Computed values

[DFT-PBEsol] TiIrSi₂ (titanium iridium silicide) [P2₁/m], (010) face, t_film = 4.0 Å: work function = 4.92 eV
[DFT-PBE] intermetallic Al₂Cu, (101) surface slab, approx. thickness 8 Å, Rh instead of the outermost Cu: work function = 4.63 eV
[DFT-PBEsol] intermetallic Ni₃Al₄ (001) surface [C2/m], t_film = 4.5 Å: work function = 4.51 eV
[DFT-PBE] RuNiAl2 [P4/mmm], (110) surface, 8.4 Å film: work function = 4.79 eV
[DFT-PBE] Ni₂GaSb (nickel gallium antimonide) [Pmn2₁], (100) face, t_film = 3.7 Å: work function = 4.40 eV
[DFT-PBE] ZrTiFe₂H₂ (zirconium titanium iron hydride) [Amm2], (010) face, t_film = 9.0 Å: work function = 3.46 eV
[DFT-PBE] intermetallic Fe₃Pt, (111) surface slab, approx. thickness 9 Å, Ni instead of the outermost Fe: work function = 4.94 eV
[r2SCAN+rVV10] Ta₂NbC₂Si (110) surface [I4mm], t_film = 4.4 Å: work function = 4.35 eV
[DFT-PBEsol] WMoGeSi₃ (010) surface [Amm2], t_film = 4.6 Å: work function = 4.49 eV
[DFT (LDA)] InVSe₄ (indium vanadium selenide) [Pmn2₁], nanosheet, 1L (remark: doubtful): work function = 5.68 eV
[DFT-PBE] Ir2P, (111) film, about 10 Å thick: work function = 4.96 eV
[DFT-PBE] ScAu3 [P63/mmc], (0001) surface, 7.2 Å film: work function = 4.28 eV
[DFT-PBEsol] Hf₃O₈ (hafnium oxide) [Cmmm], (010) face, t_film = 5.6 Å: work function = 6.64 eV
[PBE+D3(BJ)] intermetallic AuIn₄ (001) surface [Ccce], t_film = 9.6 Å: work function = 3.85 eV
[DFT-PBEsol] MnP-type NiGe (001) surface, t_film = 8.6 Å: work function = 4.56 eV
[DFT-PBE] Ru [Fm-3m], (111) surface, 19.8 Å film: work function = 4.93 eV [observed: Ru (hexagonal close packed, P63/mmc): work function 4.71 eV]
[DFT-r2SCAN] PdTeSe [P21/c], (010) surface, 6.4 Å film: work function = 5.13 eV
[revPBE] TiH₂ (titanium hydride), (101) surface slab, approx. thickness 8 Å, Cl instead of the outermost H: work function = 3.63 eV
[DFT-PBEsol] intermetallic CuAl₃ (010) surface [R3̄m], t_film = 4.2 Å: work function = 4.53 eV
[DFT-PBEsol] intermetallic RuRh (112̄0) surface [P6̄m2], t_film = 5.4 Å: work function = 4.68 eV
[DFT-PBEsol] intermetallic Fe₄Ni (100) surface [C2/m], t_film = 5.7 Å: work function = 4.22 eV
[PW91] HfSnS₂Se₂, nanosheet: work function = 6.12 eV
[DFT-PBEsol] D0a TaNi₃ (100) surface, t_film = 8.5 Å: work function = 4.72 eV
[DFT-PBE] Ru₂Sb₂TeS (001) surface [P2₁], t_film = 18.0 Å: work function = 4.04 eV
[PW91] intermetallic MgAl₂, (112̄0) surface slab, ~7 Å slab cut parallel to {110} of the cubic parent structure, with In occupying the outermost Al sites: work function = 3.66 eV
[DFT (LDA)] α-MnTe (101̄0) surface, t_film = 14.6 Å (remark: not the ground state): work function = 4.88 eV [observed: MnTe (P63/mmc): work function 5.14 eV (film, UPS)]
[PBEsol+D3(BJ)] InAlAs₂ (indium aluminum arsenide) [P3̄m1], (101̄0) face, t_film = 6.7 Å: work function = 5.05 eV
[r2SCAN+D4] fcc Au (311) surface, t_film = 6.2 Å: work function = 5.11 eV [observed: Au (Fm-3m): work function 5.1 eV (photoelectric)]
[DFT (LDA)] TiS₂ (titanium sulfide), titanium-site indium (InTi) in a sheet, 1 of 12 replaced: work function = 6.21 eV
[DFT-PBEsol] VW2Si6 [Immm], (110) surface, 8.8 Å film: work function = 5.04 eV
[DFT-PBE] C54 TiSi₂ (001) surface [Fddd], t_film = 4.3 Å: work function = 3.93 eV [observed: TiSi2 (Fddd): work function 4 eV]
[DFT-PBE] WC-type NbN (112̄0) surface, t_film = 8.8 Å: work function = 4.06 eV [observed: NbN (phase not stated): work function 3.92 eV]